Computed values

crystal; space group; system; functional; result
AlPd2Mg6; No. 164; -; DFT (PBEsol); lowest optical phonon frequency at Γ (imaginary shown as negative) 54.56 cm⁻¹
AuPd2RhMg4; No. 166; +1% uniaxial strain along [0001]; r2SCAN meta-GGA; lowest optical phonon frequency at Γ (imaginary shown as negative) 79.03 cm⁻¹
CsScGeBr6; P312; +3% shear strain between [11-20] and [0001]; DFT (PBEsol); "lowest optical phonon frequency at Γ (imaginary shown as negative) 21.61 cm⁻¹; mean electronic dielectric constant ε∞ 3.679; directionally averaged long-wavelength refractive index 1.918"
Cd4Zn2Se5Te; P3m1; -; r2SCAN meta-GGA; lowest optical phonon frequency at Γ (imaginary shown as negative) 21.74 cm⁻¹
L11 CuPt; -; at 3 GPa; r2SCAN meta-GGA; lowest optical phonon frequency at Γ (imaginary shown as negative) 115.4 cm⁻¹
Co3TaTi4; No. 123; -; EAM (force field); lowest optical phonon frequency at Γ (imaginary shown as negative) 78.43 cm⁻¹
2H-NbSe2; No. 194; +3% biaxial strain in the (0001) plane; GFN1-xTB (tight binding); lowest optical phonon frequency at Γ (imaginary shown as negative) -45.04 cm⁻¹
matlockite-type BaFCl; No. 129; +3.6% shear strain between [001] and [110]; PET-MAD-S 1.6 (machine-learned potential); lowest optical phonon frequency at Γ (imaginary shown as negative) 80.45 cm⁻¹
SnGeBi2Te5; No. 160; -; DFT-LDA; lowest optical phonon frequency at Γ (imaginary shown as negative) 26.89 cm⁻¹
NiTi; P21/m; +1% uniaxial strain along [100]; r2SCAN meta-GGA; lowest optical phonon frequency at Γ (imaginary shown as negative) 153.3 cm⁻¹
Tl2NaKO2; No. 8; -; r²SCAN+D3(BJ)-ATM; "lowest optical phonon frequency at Γ (imaginary shown as negative) 55.17 cm⁻¹; mean electronic dielectric constant ε∞ 4.893; directionally averaged long-wavelength refractive index 2.212"
Ru4ZrMg; No. 216; -; DFT (PBEsol); lowest optical phonon frequency at Γ (imaginary shown as negative) 81.37 cm⁻¹
Ga5InAs6; No. 157; -; DFT (PBEsol); "lowest optical phonon frequency at Γ (imaginary shown as negative) 49.92 cm⁻¹; directionally averaged lattice thermal conductivity κL at 300 K 18.37 W/mK; lattice thermal conductivity κ⊥ (normal to c) at 300 K 17.92 W/mK; lattice thermal conductivity in the c direction at 300 K 19.28 W/mK; average lattice thermal conductivity of the isotopically pure crystal at 300 K 18.51 W/mK"
FeB-type TiSi; No. 62; +1% biaxial strain in the (001) plane, other dimensions held; SevenNet-l3i5 (machine-learned potential); lowest optical phonon frequency at Γ (imaginary shown as negative) 156.2 cm⁻¹
AuLaMgGe2; No. 119; -; PET-MAD-S 1.6 (machine-learned potential); lowest optical phonon frequency at Γ (imaginary shown as negative) 55.01 cm⁻¹
AlRhBr6; No. 5; -; SevenNet-0+D3(BJ) (machine-learned potential); lowest optical phonon frequency at Γ (imaginary shown as negative) 54.27 cm⁻¹
Cd3SnS3Te; R3m; on the lattice of Cd3ZnS3Te; LC-ωPBE; lowest optical phonon frequency at Γ (imaginary shown as negative) 47.99 cm⁻¹
MgO; P63mc; -; r2SCAN meta-GGA; lowest optical phonon frequency at Γ (imaginary shown as negative) 49.24 cm⁻¹
half-Heusler CoZrAs; -; -2.4% biaxial strain in the (001) plane; HSE06 hybrid DFT; lowest optical phonon frequency at Γ (imaginary shown as negative) 215.7 cm⁻¹
B3AlN3As; No. 38; at 1.5 GPa; r2SCAN meta-GGA; lowest optical phonon frequency at Γ (imaginary shown as negative) -191.1 cm⁻¹
GaTlSSe; No. 12; -3% uniaxial strain along [100]; rVV10; lowest optical phonon frequency at Γ (imaginary shown as negative) 28.94 cm⁻¹
CsGeP; No. 156; -; PET-OMat-S+D3(BJ) (machine-learned potential); lowest optical phonon frequency at Γ (imaginary shown as negative) 67.85 cm⁻¹
BaPt2Cu4; I4/mmm; -; MACE-MPA-0 (machine-learned potential); lowest optical phonon frequency at Γ (imaginary shown as negative) 67.07 cm⁻¹
Ga4Cu2Fe; No. 139; -3% biaxial strain in the (100) plane, other dimensions held; HSE06 hybrid DFT; lowest optical phonon frequency at Γ (imaginary shown as negative) 79.35 cm⁻¹
Al2Se5; No. 87; +1% biaxial strain in the (001) plane, other dimensions held; DFT (PBEsol); "lowest optical phonon frequency at Γ (imaginary shown as negative) 98.76 cm⁻¹; mean electronic dielectric constant ε∞ 9.916; directionally averaged long-wavelength refractive index 3.149; signed birefringence (nε − nω) -0.776"
In3Co2Mn; No. 65; -; SevenNet-l3i5 (machine-learned potential); lowest optical phonon frequency at Γ (imaginary shown as negative) 58.01 cm⁻¹
InIr2Sr2Si; No. 99; -; PET-OMat-S (machine-learned potential); lowest optical phonon frequency at Γ (imaginary shown as negative) 86.17 cm⁻¹
Mg4SSe3; No. 221; -; r2SCAN meta-GGA; "lowest optical phonon frequency at Γ (imaginary shown as negative) 81.58 cm⁻¹; directionally averaged lattice thermal conductivity κL at 300 K 8.737 W/mK; average lattice thermal conductivity of the isotopically pure crystal at 300 K 8.856 W/mK"
wurtzite CdS; No. 186; -; r2SCAN meta-GGA; lowest optical phonon frequency at Γ (imaginary shown as negative) 42.33 cm⁻¹
WO2Cl2; No. 26; -1% biaxial strain in the (100) plane; rVV10; lowest optical phonon frequency at Γ (imaginary shown as negative) 37.77 cm⁻¹
Y3ZnN; No. 47; on the lattice of MgY3N; DFT-LDA; lowest optical phonon frequency at Γ (imaginary shown as negative) 59.90 cm⁻¹
ZnAgAu2; No. 65; -; HSE06 hybrid DFT; lowest optical phonon frequency at Γ (imaginary shown as negative) 26.32 cm⁻¹